formula & case & method & remark & ΔE of ligand uptake [eV] \\
\hline
fluorinated α-Al2O3(0001), with 10.2 F per nm² & reaction AlBr2* + F* + SiBr4(g) → AlBr3* + SiFBr3(g) at a top Al atom (originally bonded to 3 F and 3 O), in a rebuilt form of the surface, 1.37 nm² cell & r2SCAN+rVV10 & not checked against measurements; a state may be metastable; the surface has many rebuilt forms, and lower ones may exist & 0.16 \\